r2SCAN+rVV10 run on CsHg3Bi (space group I4mm), (211) surface finished: surface energy σ = 0.37 J/m^2